Simulation summary

Al5 As3 In2 P4 [R3m], neutral missing As atom (site 1 of 3), 42-atom cell
functional: r²SCAN
remark: doubtful
total spin moment ms of the cell: 1 μB

Bi2 Ge3 O9 [P63/m], Bi-site Mg, 1 in 4
functional: LDA
remark: doubtful: the moment doesn't fit the electron count, so bands are partly filled on this k-mesh
total spin moment ms of the cell: 0.652 μB
maximum spin magnetic moment on a single atom: 0.109 μB

manganese(II) selenide (MnSe) [Pmm2], Mn-site Cr (7-fold site), 1 in 12
functional: r2SCAN+rVV10
total spin moment ms of the cell: 1 μB
maximum spin magnetic moment on a single atom: 4.373 μB

Fe8 Ga1 Nb1 Ta2 [P3m1], neutral missing Ta atom (next to 12 Fe, 1 Ga and 3 Nb), 36-atom cell
functional: GGA-PBEsol
remark: doubtful: the result may have an error that comes from the set-up or the analysis
total spin moment ms of the cell: 28.12 μB

Li2SiTeO6 [R3], neutral Li vacancy (6-fold site), 70-atom cell
functional: MS-PBEl
total spin moment ms of the cell: 1 μB
maximum spin magnetic moment on a single atom: 0.090 μB

Mn1 Rb1 Se2 [I-4m2], neutral missing Se atom, 36-atom cell
functional: HISS
total spin moment ms of the cell: 38 μB
maximum spin magnetic moment on a single atom: 4.417 μB

ordered GaSe0.375S0.625 [P1], Se-site Cl (site 1 of 3), 1 in 6
functional: LDA
remark: doubtful: the moment doesn't fit the electron count, so bands are partly filled on this k-mesh
total spin moment ms of the cell: 0.703 μB
maximum spin magnetic moment on a single atom: 0.182 μB

Ag1 Al1 Cd1 Te3 [Cm], Cd-site Ga, 1 in 6
functional: optPBE-vdW
remark: doubtful
total spin moment ms of the cell: 0.196 μB
maximum spin magnetic moment on a single atom: 0.039 μB

Au1 Br4 Cl2 Cs2 Cu1 [I4/mmm], neutral missing Cs atom, 30-atom cell
functional: SCAN+rVV10
remark: doubtful: the moment doesn't fit the electron count, so bands are partly filled on this k-mesh
total spin moment ms of the cell: 0.778 μB
maximum spin magnetic moment on a single atom: 0.328 μB

copper cobalt tin selenide (Cu2CoSnSe4) [I-42m], Cu-site Pb, 1 in 8
functional: SCAN+rVV10
remark: doubtful
total spin moment ms of the cell: 0.093 μB
maximum spin magnetic moment on a single atom: 2.280 μB

Hf2 Mg1 O5 [Cmc21], neutral interstitial H, 32-atom cell
functional: r²SCAN
total spin moment ms of the cell: 1 μB
maximum spin magnetic moment on a single atom: 0.102 μB

Br6 Mn1 Na2 Pb1 [R3], neutral antisite Pb on the Br sublattice (site 2 of 2), 30-atom cell
functional: LDA
total spin moment ms of the cell: 15.97 μB
maximum spin magnetic moment on a single atom: 4.753 μB

CN [Pnnm], Se substituting for N, 1 in 32
functional: MN15-L
total spin moment ms of the cell: 1 μB
maximum spin magnetic moment on a single atom: 0.398 μB

HfTi2SiO8 [Cmm2], Fe substituting for Ti (site 2 of 2), 1 in 4
functional: SCAN+rVV10
remark: doubtful: the moment doesn't fit the electron count, so bands are partly filled on this k-mesh
total spin moment ms of the cell: 2.502 μB
maximum spin magnetic moment on a single atom: 2.139 μB

barium metatantalate (BaTa2O6) [P4/mmm], neutral missing Ta atom, 36-atom cell
functional: TASK
total spin moment ms of the cell: 5 μB
maximum spin magnetic moment on a single atom: 1.427 μB

Mg1 O3 V1 [Cmcm], vanadium-site W, 1 in 8
functional: AM05
total spin moment ms of the cell: 7 μB
maximum spin magnetic moment on a single atom: 0.988 μB

CuHgF5 [P-1], Br substituting for F (next to 2 Cu), 1 in 20
functional: r²SCAN
total spin moment ms of the cell: 0.000 μB
maximum spin magnetic moment on a single atom: 1.077 μB

Pd5 Se2 Sn1, Pd-site Mn (10-fold site) in a sheet, 1 in 20
functional: BEEF-vdW
remark: doubtful: the moment doesn't fit the electron count, so bands are partly filled on this k-mesh
total spin moment ms of the cell: 3.766 μB
maximum spin magnetic moment on a single atom: 3.639 μB

Ca1 O6 Y2 Zr1 [R3], Y-site Ti (site 2 of 2), 1 in 8
functional: GGA-PBEsol
total spin moment ms of the cell: 1 μB
maximum spin magnetic moment on a single atom: 0.623 μB

Ba1 La2 S4 [Cmcm], neutral interstitial F, 28-atom cell
functional: N12
remark: doubtful: the moment doesn't fit the electron count, so bands are partly filled on this k-mesh
total spin moment ms of the cell: 0.561 μB
maximum spin magnetic moment on a single atom: 0.055 μB

Au3 Ca4 Sb1 [I4/mmm], Au-site Ni (14-fold site), 1 in 12
functional: r2SCAN+rVV10
remark: doubtful
total spin moment ms of the cell: 0.614 μB

Ga1 In1 Se1 Te1 [R3m], neutral missing In atom (next to 1 Ga and 3 Te), 32-atom cell
functional: vdW-DF-C09
remark: doubtful: the moment doesn't fit the electron count, so bands are partly filled on this k-mesh
total spin moment ms of the cell: 0.629 μB
maximum spin magnetic moment on a single atom: 0.175 μB

Hf1 S8 Sn3 [Pm], neutral missing Sn atom (site 1 of 3), 24-atom cell
functional: optB88-vdW
remark: doubtful
total spin moment ms of the cell: 0.215 μB
maximum spin magnetic moment on a single atom: 0.037 μB

Ag2 Ge1 Mg1 S4 [I-4], S-site P, 1 in 16
functional: r2SCAN+D3(BJ)
total spin moment ms of the cell: 1 μB
maximum spin magnetic moment on a single atom: 0.307 μB